First-principles data

Task: estimate the DFT (LDA) result for ordered Cd0.75Zn0.25Se0.25S0.75 [Pmm2, no. 25].
Answer: E_mix (ref. Cd3ZnSe4 and Cd3ZnS4, both Pmm2) 2.897 meV atom⁻¹